DFT results

Calculations on SrGe2Te3 (P-3m1, #164) with rev-vdW-DF2 yield an elastic Debye temperature of 246.2 K. Calculations on EuMg2Ag (Cmcm) with PET-OMat-S (machine-learned potential) yield an elastic Debye temperature of 209.2 K. With DFT (PBEsol), we obtain for MgZr2Sn intermetallic (I4/mmm, #139) an elastic Debye temperature of 338.7 K. Calculations on Be5Se2Te3 (I-4m2) with DFT (PBEsol) yield an elastic Debye temperature of 368.5 K. Calculations on MoIr2Zn intermetallic (P4/mmm, #123) with HSE06 hybrid DFT yield an elastic Debye temperature of 415.4 K. Calculations on Ra2LuBiO6 (radium lutetium bismuth oxide) (Fm-3m, #225) with DFT (PBEsol) yield an elastic Debye temperature of 373.9 K. Calculations on CsRbLu2O4 (P-6m2) with DFT (PBEsol) yield an elastic Debye temperature of 329.7 K. With DFT (PBEsol), we obtain for Mg2CdZn2Se5 (magnesium cadmium zinc selenide) (R3m, #160) an elastic Debye temperature of 231.2 K. Calculations on lonsdaleite (carbon) (P63/mmc, #194) with PET-OMAD-S (machine-learned potential) yield an elastic Debye temperature of 2153 K. Experiment gives C (diamond, 3-layer polytype, Fd-3m) a Debye temperature of 1860 K (calorimetric, fitted where Cm = half of 3R). With DFT (PBEsol), we obtain for SrCa2P2 (P-3m1) an elastic Debye temperature of 322.0 K. With HSE06 hybrid DFT, we obtain for LaPdAuZn intermetallic (R3m, #160) an elastic Debye temperature of 210.3 K. Calculations on Cr2InB2 (chromium indium boride) (Cmmm, #65) with PET-OMat-S (machine-learned potential) yield an elastic Debye temperature of 506.0 K. Calculations on Ba4AsCl5 (Immm, #71) with PET-OMat-S (machine-learned potential) yield an elastic Debye temperature of 182.4 K. With DFT (PBEsol), we obtain for PbCdSn2Se4 (lead cadmium tin selenide) (C2/m, #12) an elastic Debye temperature of 207.1 K. Calculations on SrZnSbH (P3m1) with DFT (PBEsol) yield an elastic Debye temperature of 298.1 K. Calculations on YPtAu2 intermetallic (I4/mmm, #139) with DFT (PBEsol) yield an elastic Debye temperature of 197.0 K. With vdW-DF-cx, we obtain for CsZnAs (cesium zinc arsenide) (P63/mmc, #194) an elastic Debye temperature of 227.7 K. Calculations on CoAlSi (cobalt aluminum silicide) (P21/m, #11) with HSE03 yield an elastic Debye temperature of 597.3 K. With MACE-MPA-0 (machine-learned potential), we obtain for GaAl3As3Sb (Amm2, #38) an elastic Debye temperature of 304.0 K. With DFT (PBEsol), we obtain for Ta2NbVN4 (tantalum niobium vanadium nitride) (Pmm2, #25) an elastic Debye temperature of 701.9 K. With r2SCAN meta-GGA, we obtain for Li2Zn2PSb (R3m) an elastic Debye temperature of 364.1 K. With PET-MAD-S 1.6 (machine-learned potential), we obtain for Al2AsSb (Pmn21) an elastic Debye temperature of 322.4 K. With DFT (PBEsol), we obtain for IrPtAl2 (P4/mmm) an elastic Debye temperature of 389.1 K. With DFT (PBEsol), we obtain for ScYS3 (scandium yttrium sulfide) (R3c, #161) an elastic Debye temperature of 342.9 K.